First-principles data

With the study of a magnetic slab (r2SCAN), we obtain for tetragonal RhFeTc2 in I-4m2, tetragonal a m_surf − m_bulk for the most magnetic element of 0.18 μ_B.